Computed values

Compound; Space group; Theory; Result
Fe2Ni; Pnma; r²SCAN; "minimum Fe–Ni interatomic distance 2.45 angstrom; shortest Fe–Fe bond length 2.47 angstrom"
Zn2Ga3; P-3m1; r²SCAN; minimum Zn–Ga interatomic distance 2.62 angstrom
Pd5Au4Bi; P4/mmm; r²SCAN; "minimum Pd–Au interatomic distance 2.79 angstrom; minimum Pd–Bi interatomic distance 2.89 angstrom"
SrZn3Sb3; P63/m; r²SCAN+rVV10; "minimum Zn–Sb interatomic distance 2.62 angstrom; minimum Sr–Sb interatomic distance 3.46 angstrom"
Mg2Zn2Ga3; C2/m; r²SCAN; "shortest Zn–Zn bond length 2.43 angstrom; minimum Zn–Ga interatomic distance 2.53 angstrom; minimum Mg–Zn interatomic distance 2.78 angstrom"
PbAcO; P4/nmm; r²SCAN+rVV10; "minimum Ac–O interatomic distance 2.46 angstrom; shortest Pb–Pb bond length 3.26 angstrom"
Mo2AlSi3; P1; r²SCAN; "minimum Mo–Si interatomic distance 2.49 angstrom; shortest Si–Si bond length 2.53 angstrom; minimum Al–Si interatomic distance 2.54 angstrom"
Ca2RhIn3; P63/mmc; r²SCAN; "minimum Rh–In interatomic distance 2.84 angstrom; minimum Ca–In interatomic distance 3.29 angstrom"
Cs2NiMnS4; Fddd; r²SCAN+rVV10; "minimum Mn–S interatomic distance 2.19 angstrom; minimum Ni–S interatomic distance 2.20 angstrom; minimum Cs–S interatomic distance 3.54 angstrom"
Mg2Pd4Cu2B; I4/mmm; r²SCAN; "minimum Cu–B interatomic distance 2.03 angstrom; minimum Pd–B interatomic distance 2.06 angstrom; minimum Mg–Pd interatomic distance 2.78 angstrom"
La4N2Se3; C2/m; r²SCAN+rVV10; "minimum La–N interatomic distance 2.21 angstrom; minimum La–Se interatomic distance 3.01 angstrom"
Tl2NpBr8; C2/m; r²SCAN+rVV10; "minimum Np–Br interatomic distance 2.74 angstrom; minimum Tl–Br interatomic distance 2.92 angstrom"
TlPuVCl6; P-31c; r²SCAN+U; "minimum V–Cl interatomic distance 2.51 angstrom; minimum Pu–Cl interatomic distance 2.74 angstrom; minimum Tl–Cl interatomic distance 3.21 angstrom"
Sr3PdGe3; C2/m; r²SCAN; "shortest Ge–Ge bond length 2.42 angstrom; minimum Pd–Ge interatomic distance 2.61 angstrom; minimum Sr–Ge interatomic distance 3.15 angstrom"
CuZnGa; Pnma; r²SCAN; "minimum Cu–Ga interatomic distance 2.45 angstrom; minimum Cu–Zn interatomic distance 2.49 angstrom"
C12H12HgI2N2; P-1; r²SCAN+rVV10; "minimum H–C interatomic distance 1.08 angstrom; minimum N–C interatomic distance 1.33 angstrom; shortest C–C bond length 1.38 angstrom; minimum N–Hg interatomic distance 2.42 angstrom; minimum Hg–I interatomic distance 2.74 angstrom"
SnMo5O8; P21/c; r²SCAN+U; "minimum Mo–O interatomic distance 1.99 angstrom; minimum Sn–O interatomic distance 2.19 angstrom"
TlCuPuS3; Cmcm; r²SCAN; "minimum Cu–S interatomic distance 2.29 angstrom; minimum Pu–S interatomic distance 2.70 angstrom; minimum Tl–S interatomic distance 3.26 angstrom"
RbMgVBr6; C2; r²SCAN+U+rVV10; "minimum V–Br interatomic distance 2.54 angstrom; minimum Mg–Br interatomic distance 2.65 angstrom; minimum Rb–Br interatomic distance 3.37 angstrom"
platinum ditelluride; Pnma; r²SCAN+rVV10; minimum Pt–Te interatomic distance 2.68 angstrom
Fr2HCl; R-3m; r²SCAN+rVV10; "minimum Fr–H interatomic distance 3.26 angstrom; minimum Fr–Cl interatomic distance 3.50 angstrom"
Cd2P3I; C2/c; r²SCAN; "shortest P–P bond length 2.19 angstrom; minimum Cd–P interatomic distance 2.61 angstrom; minimum Cd–I interatomic distance 3.03 angstrom"
AgTeO4; P-1; r²SCAN; "minimum Te–O interatomic distance 1.88 angstrom; minimum Ag–O interatomic distance 2.08 angstrom"
Cs3RbV2O7; C2/m; r²SCAN; "minimum V–O interatomic distance 1.68 angstrom; minimum Rb–O interatomic distance 2.81 angstrom; minimum Cs–O interatomic distance 3.07 angstrom"
BaCa2La; P4/mmm; r²SCAN; "minimum Ca–La interatomic distance 3.77 angstrom; minimum Ba–Ca interatomic distance 4.14 angstrom"
YMgInAl; Pmmm; r²SCAN; "minimum Mg–In interatomic distance 3.14 angstrom; minimum Y–Al interatomic distance 3.14 angstrom"
Ba2AgZn6Al; C2/m; r²SCAN; "shortest Zn–Zn bond length 2.55 angstrom; minimum Zn–Al interatomic distance 2.57 angstrom; minimum Ag–Zn interatomic distance 2.58 angstrom; minimum Ba–Zn interatomic distance 3.45 angstrom"
Cs3YSb2Te6; C2/m; r²SCAN+rVV10; "minimum Sb–Te interatomic distance 3.09 angstrom; minimum Y–Te interatomic distance 3.10 angstrom; minimum Cs–Te interatomic distance 3.78 angstrom"
CaCdSnF6; P312; r²SCAN; "minimum Cd–F interatomic distance 2.24 angstrom; minimum Ca–F interatomic distance 2.26 angstrom; minimum Sn–F interatomic distance 2.41 angstrom"
NaInGe2O6; C2/c; r²SCAN; "minimum Ge–O interatomic distance 1.72 angstrom; minimum In–O interatomic distance 2.09 angstrom; minimum Na–O interatomic distance 2.43 angstrom"
Na4(O2)F6; P-1; r²SCAN; "shortest O–O bond length 1.13 angstrom; minimum O–F interatomic distance 2.00 angstrom; minimum Na–F interatomic distance 2.26 angstrom"
Ba3InBi3; Cmce; r²SCAN+rVV10; "minimum In–Bi interatomic distance 2.93 angstrom; minimum Ba–In interatomic distance 3.47 angstrom; minimum Ba–Bi interatomic distance 3.57 angstrom"